Task: estimate the optPBE-vdW result for Ca2Al3Ga5 (Amm2).
Answer: cell volume per atom 21.2 Å^3/atom

Q: What does SevenNet-0 (machine-learned potential) give for monoclinic CsBe₄As₂P (C2/m) (remark: without LO-TO splitting)?
A: The highest Γ-point phonon frequency is 533 1/cm.

Task: estimate the HLE17 result for tetragonal NpAu₂Ge₂ (I4/mmm) (uniaxial strain ε = +0.75% along [100]) (remark: not the ground state).
Answer: calculated VBM–CBM gap 0.00 eV

Task: estimate the HSE06 result for tetragonal Ni₅LiP (P4/mmm) (+4.5% strain along [110], no Poisson relaxation) (remark: doubtful: the cell isn't fully relaxed).
Answer: electronic DOS in a window of about ±0.2 eV centered on the Fermi energy 0.307 states/eV per atom, spin polarization P close to the Fermi level -14.28 %, max. atomic spin moment ms 0.965 Bohr magnetons, strain energy per atom -2.147 meV/atom and σ_uniaxial (tensile > 0) 9.651 GPa

Task: estimate the BLYP result for trigonal BaSrCo₄O₈ (P3̄) (uniaxial strain ε = +3% along [0001]).
Answer: net spin moment 0.00 μB per atom

Task: estimate the PET-OMat-S+D3(BJ) (machine-learned potential) result for trigonal Sr₂SI₂ (P3̄m1).
Answer: lowest Γ-point phonon frequency excluding acoustic modes (imaginary reported as negative) 46.69 1/cm

Q: What does rev-vdW-DF2 give for orthorhombic ZrSnTe₄ (Cmc2₁) (uniaxial strain ε = +2.25% along [010]) (remark: doubtful: the gap is so narrow that the bands may be crossed or inverted)?
A: The calculated direct band gap is 0.177 eV.

Task: estimate the r2SCAN result for triclinic C₁₈H₁₆N₂O₄ (P1̄) (-2% (100) biaxial strain) (remark: doubtful).
Answer: mh* (harmonic average over directions) 4.878 m_e

Q: What does HSE06+D3 give for tetragonal CS₂ (P4₂/mnm) (pressurized to 2 GPa)?
A: The calculated VBM–CBM gap is 3.36 eV.

Q: What does PET-OMat-S (machine-learned potential) give for HfCuSn (P-62m)?
A: The heat of formation is -0.21 eV per atom.

Q: What does r2SCAN give for Cr2ZnGa (I4/mmm) (remark: doubtful)?
A: The net spin moment is 0.00 μB per atom.

Task: estimate the mBEEF result for Sr3ZnS4 (P4/mmm).
Answer: mh* (harmonic average over directions) 0.935 m_e

Q: What does r2SCAN+D3(BJ) give for trigonal In₅Ga₃Te₄Se₄ (P3m1) (-0.5% (0001) biaxial strain)?
A: The cell volume per atom is 30.5 Å^3/atom.

Task: estimate the PBEsol+SOC result for hexagonal Mn₃Co (P6₃/mmc) (pressurized to 2 GPa).
Answer: electronic DOS in a window of about ±0.2 eV centered on the Fermi energy 1.129 states/eV per atom

Q: What does PBEsol give for rhombohedral SrLa₂TiO₆ (R3̄) (remark: doubtful)?
A: The CBM effective mass is 1.82 m_e.

Q: What does r2SCAN give for trigonal TiMo₃Si₂C₆ (P3m1)?
A: The heat of formation is 0.13 eV per atom.